Calculated properties

Calculations on the etch step (*O)3SiF + Cl2(g) → (*O)2SiClF + *OCl (Cl2 breaking the Si-O back bond) on OH-terminated amorphous SiO2 (4.1 OH nm⁻²) (Si center, neighbors before reaction F (1.59 Å), O (1.60 Å), O (1.63 Å) and O (1.63 Å), scission of the 1.63 Å bond, 1.45 nm² cell) with r2SCAN+rVV10 (remark: one patch of a glass that a learned potential made; one site of one small amorphous model; the reference surface relaxed to a lower form; the surface is metastable, as it has a lower form) yield a length of the new Si-Cl bond in the product of 2.02 Å and a length of the new O-Cl bond in the product of 1.69 Å. Calculations on the etch step (*N)2SiF2 + Cl(g) → (*N)SiClF2 + *N• (Cl• breaking the Si-N back bond, from the Si side; once the site has reacted with 1 HF; the site also has a dative bond to *NH2) on β-Si3N4(0001) with 6.0 F and 6.0 NH per nm² (1.50 nm² cell) with r2SCAN+rVV10 (remark: other bonds change too) yield a length of the new Si-Cl bond in the product of 2.01 Å.